First-principles data

We ran r²SCAN on tetragonal (P42/nmc) HfO2 with Y on 12.5% of the cation sites and W on 6.25% of the cation sites (stress-free, one quasi-random Hf26Y4W2O64 cell) (remark: not checked against measurements; the tetragonal cell is distorted, and is tetragonal only on average) and found that its mean optical permittivity is 4.74.
We ran r²SCAN on iridium incorporated on the carbon sublattice in hexagonal WC (space group P6̄m2) (remark: not checked against measurements) and found that its solution energy (against bulk Ir and diamond) is 8.09 eV.
We ran r2SCAN+rVV10 on a neutral P atom on N's site in hydrogen-covered GaN(0001) (0.75 ML H coverage, 1.05 nm² surface cell) (remark: this method missed its lab check) and found that its segregation energy from the sixth atomic layer to the second atomic layer (negative if favourable) is -1.23 eV.
We ran r²SCAN on an In atom (bonded to 7 O; 3.49 Å from the defect) at an O vacancy with one H 2.2 Å away (charge -1; as H on metal; the missing O was bonded to 1 In and 2 Ga; the metals nearest to the vacant site are Ga at 1.0 Å, Ga at 1.8 Å, In at 2.7 Å, In at 3.0 Å and Zn at 3.4 Å) in non-crystalline In–Ga–Zn oxide with [In]:[Ga]:[Zn] = 2:1:1 (remark: not checked against measurements; a learned potential made the glass; metals trap two of the electrons, and in HSE06 such forms are almost never as stable as charge +1; without the cell's charged background, about 0.2 eV higher per unit of positive charge; with the core hole its sign may differ) and found that its initial-state In 1s binding-energy shift (relative to its element's mean in the defect-free film) is 0.12 eV and its initial-state In 1s binding-energy shift (relative to the same atom without the defect) is -0.02 eV.
We ran optB86b-vdW on r2SCAN geometries on Mn on Os's site in OsAl (space group Pm-3m) (remark: not checked against measurements) and found that its solution energy (against bulk Mn and bulk Os) is 0.11 eV.
We ran one-shot HSE06 on r2SCAN+rVV10 orbitals and geometries on a free-standing (111) film of 10 cation layers cut from polar orthorhombic (Pca21) Hf0.5Zr0.5O2 (polar axis c, Hf and Zr in alternate planes, with 1 × (OH⁻ added on the positive face and H⁺ added on the negative face) per 45 Å² cell) (remark: this method missed its lab check; sensitive to the arrangement of H; the k-mesh can miss a band edge) and found that its ionisation energy (from the bulk band edge, polarization's positive face) is 7.91 eV and its ionisation energy (from the bulk band edge, polarization's negative face) is 6.97 eV.
We ran HSE06 on r2SCAN geometries on the recoil ejection of GeF3 from the surface of clean Ge(100)-p(2×2) buckled-dimer surface after addition of 15.6 F atoms per nm² (GeF₃ recoiling as a unit along the outward normal, bound to the surface by 1 Ge–Ge bond, its Ge initially 1.12 Å below the uppermost atom, 1.28 nm² supercell at 0 K) (remark: the same calculation in r2SCAN missed its lab check on differences between elements' cohesive energies) and found that its frozen-atom removal energy (to take neutral GeF3 far away with every atom frozen) is 2.58 eV.
When the reaction Ir(MeCp)(cod)* → Ir(cyclo[CCH2CH2CHCHCH2CH2CH])(MeCp)* + H* on Ir(211) precovered with 5.5 H per nm² (1.82 nm² cell, cod: 1,5-cyclooctadiene) is calculated with optB88-vdW//rev-vdW-DF2 (remark: the same calculation in rev-vdW-DF2 missed its lab check on clean surfaces' barriers; the barrier may be far too high, as the path may not begin at the reactant's lowest pose; it binds differently on the clean surface), the energy of the transition state less that on the clean surface, both relative to the gas is 1.65 eV.
When silver incorporated on the aluminum sublattice in α-Al₂O₃ (total spin moment of 2 μB in the 0 charge state and 1 μB in the -1 charge state) is calculated with r²SCAN (remark: such energies were too low in their lab check), the vertical emission energy if radiative (electron capture at charge 0) is 3.62 eV, the vertical photoionization energy (electron release from charge -1) is 5.79 eV, the vertical emission energy if radiative (hole capture at charge -1) is 1.36 eV and the vertical photoionization energy (hole release from charge 0) is 3.53 eV.
When a complex of strontium incorporated on the hafnium sublattice and a vacant oxygen site in m-HfO₂ (charge -2, on the O site with 3 Hf at 2.04 to 2.14 Å, atom: O with 2 Hf at 1.95 to 2.04 Å and 1 Sr at 2.28 Å, 2.3 Å from the defect) is calculated with r²SCAN (remark: the vacancy's electrons may be shared out unevenly), the Bader charge of O (ground state) is -1.29 e and the change in the Bader charge of O (from the perfect crystal) is 0.00 e.
When a Ga atom (bonded to 4 O; 3.10 Å from the defect) at interstitial H (charge -1; as a hydroxyl; nearest metals Zn at 2.4 Å, In at 2.7 Å, In at 3.1 Å, Ga at 3.1 Å and Ga at 3.2 Å) in non-crystalline In–Ga–Zn oxide with [In]:[Ga]:[Zn] = 4:1:1 is calculated with r²SCAN (remark: not checked against measurements; a learned potential made the glass; it may ionize in a larger cell; metals trap two of the electrons, and in HSE06 such forms are almost never as stable as charge +1; includes a lasting rearrangement of the glass; without the cell's charged background, about 0.2 eV higher per unit of positive charge; with the core hole its sign may differ), the initial-state Ga 1s binding-energy shift (relative to its element's mean in the defect-free film) is 0.10 eV and the initial-state Ga 1s binding-energy shift (relative to the same atom without the defect) is 0.20 eV.
When N on O's site next to S on O's site in beta-Ga2O3 (space group C2/m) (charge 0, spin 1/2, on the O site with 3 Ga at a mean 1.91 Å and the O site with 3 Ga at a mean 1.87 Å, about C1 symmetry, nucleus: Ga with 1 N at 1.94 Å and 5 O at 1.95 to 2.14 Å, 1.94 Å from the atom with the most spin) is calculated with r2SCAN on HSE06 geometries (remark: this charge is never the stable one; the isotropic part lacks core polarization; in a test radical the isotropic part was over 25% off the all-electron value), the isotropic ⁶⁹Ga hyperfine coupling a is -116 MHz and the axial ⁶⁹Ga hyperfine coupling b (A∥ = a + 2b) is 1.87 MHz.
We ran harmonic transition-state theory on optB88-vdW//rev-vdW-DF2 on CH₃CH(CH₃)OH* dissociation to CH₃CH(CH₃)O* + H* on N(CH₃)₂/Mo(110) with 4.5 N(CH₃)₂ species/nm² (slab cell with a surface area of 1.12 nm²) (remark: the same calculation in rev-vdW-DF2 missed its lab check on clean surfaces' barriers; the layer rearranges into a higher form than its reference, and a lower one may exist; any barrier to entering the layer is left out; may be too fast, as any rise to the separated fragments isn't counted) and found that its log10 of the reaction probability per collision from the gas (300 °C, if the layer doesn't block it) is -3.9.
We ran LAK on r2SCAN geometries on a Zn atom (bonded to 4 O; 3.32 Å from the defect) at an O vacancy holding one H (charge +1; as H on metal; the missing O was bonded to 2 Ga and 1 Zn; nearest metals Ga at 1.9 Å, Ga at 2.0 Å, Zn at 2.6 Å, Zn at 3.0 Å and Zn at 3.4 Å) in amorphous oxide of Ga and Zn in the atomic ratio 1:5 (remark: such values missed their lab check; a learned potential made the glass) and found that its quadrupole coupling C_Q of ⁶⁷Zn is 25.9 MHz.
When SiMe3Cl adsorbed on β-Si3N4(0001) with 6.0 Cl and 6.0 NH per nm² (molecular adsorption, coverage 0.67 nm⁻²) is calculated with r2SCAN+rVV10, the deformation energy of the surface is 0.00 eV, the deformation energy of the adsorbate is 0.00 eV, the interaction energy of the deformed adsorbate and surface is -0.32 eV and the nonlocal dispersion term of the adsorption energy is -0.23 eV.
We ran HSE on interstitial Cl in wurtzite AlN (space group P63mc) (remark: a lower state may be missing; a further charge may be stable; this method missed its lab check) and found that its lowest stable charge is -1 e.
We ran RPBE on rescaled r2SCAN geometries on a chlorine interstitial defect in hexagonal AlTa₂C (space group P6₃/mmc) (energetically preferred site, Cl with 2 Ta and 3 Al neighbors, referenced to Cl₂ gas) (remark: not checked against measurements) and found that its solution energy (without zero-point energy) is 2.53 eV and its solution energy (with zero-point energy from r2SCAN) is 2.57 eV.
When an O atom (bonded to 2 In, 1 Ga and 1 Zn; 2.57 Å from the defect) at interstitial H (charge -1; as H on metal; nearest metals In at 1.8 Å, Zn at 1.9 Å, Ga at 2.3 Å, In at 2.6 Å and In at 3.5 Å) in amorphous In-Ga-Zn oxide (In:Ga:Zn = 2:3:1) is calculated with r²SCAN (remark: not checked against measurements; a learned potential made the glass; usually not the lowest form at this charge; includes a lasting rearrangement of the glass; without the cell's charged background, about 0.2 eV higher per unit of positive charge; with the core hole its sign may differ), the initial-state O 1s binding-energy shift (relative to its element's mean in the defect-free film) is 0.54 eV and the initial-state O 1s binding-energy shift (relative to the same atom without the defect) is 0.12 eV.
When a complex of a substitutional germanium dopant and a carbon self-interstitial in cubic C (space group Fd3̄m) (charge -1, Cs symmetry, local vibrational mode: the 3rd highest of 5 found about its light atoms, mostly of atoms other than the defect's C) is calculated with HSE06 at r2SCAN's lattice (remark: the defect has a further local mode, which wasn't calculated), the harmonic wavenumber is 1476 cm-1.
We ran optB88-vdW//rev-vdW-DF2 on the reaction ScCp2Cl(g) + 19/4 [AlH(CH3)2]2(g) → Al3Sc(s) + 2 AlCp(g) + 7/2 Al(CH3)3(g) + AlCl(g) + 1/2 H2(g) + 17/2 CH4(g) (remark: this method missed its lab check, putting depositions too far uphill) and found that its electronic reaction energy is 2.49 eV, its reaction free energy with each gas at 1 bar (200 °C) is -2.98 eV, its reaction free energy with each gas at 1 bar (300 °C) is -4.16 eV and its reaction free energy with each gas at 1 bar (400 °C) is -5.30 eV.
We ran r2SCAN with semicore states on an O atom (bonded to 3 Ga at 1.84 to 1.87 Å) in non-crystalline In–Ga–Zn oxide with [In]:[Ga]:[Zn] = 1:4:1 (sample 3, generated by quenching, no defect introduced) (remark: such values missed their lab check; a learned potential made the glass) and found that its quadrupole coupling C_Q of ¹⁷O is 6.09 MHz.
When an O atom (bonded to 3 In and 1 Ga; 3.27 Å from the defect) at an O vacancy holding two H (charge 0; as two H on metals; the missing O was bonded to 3 In and 1 Ga; nearest metals Ga at 2.1 Å, In at 2.2 Å, In at 2.2 Å, In at 2.3 Å and In at 3.6 Å) in amorphous In-Ga oxide (In:Ga = 3:1) is calculated with r²SCAN (remark: such values missed their lab check; a learned potential made the glass), the quadrupole coupling C_Q of ¹⁷O is -2.51 MHz and the field-gradient asymmetry η is 0.82.
We ran rev-vdW-DF2 on an ordered monolayer of the sulfonic acid C8H18O3S (R-SO3H → RSO3* + H*, R = octyl, H* on a surface anion) on bare hexagonal La₂O₃(0001) (4.99 × 10¹⁴ molecules/cm², 2 per cell) (remark: not checked against measurements; includes a rearrangement of the surface) and found that its reaction energy per molecule (from the uncoated surface and the gas, negative if favourable) is -2.43 eV and its reaction energy per area (from the uncoated surface and the gas, negative if favourable) is -12.1 eV/nm².
When an O atom (bonded to 2 In and 2 Ga; to 1 In and 2 Ga without the defect; 3.43 Å from the defect) at interstitial H (charge -1; as a hydroxyl; nearest metals Ga at 2.3 Å, Ga at 2.6 Å, In at 2.6 Å, In at 2.9 Å and Ga at 3.1 Å) in amorphous oxide of In and Ga in the atomic ratio 1:1 is calculated with HSE06 on r2SCAN geometries (remark: such values missed their lab check; a learned potential made the glass; metals trap two of the electrons, and in HSE06 such forms are almost never as stable as charge +1; includes a lasting rearrangement of the glass; the sign means little, as η is near 1), the quadrupole coupling C_Q of ¹⁷O is -4.29 MHz.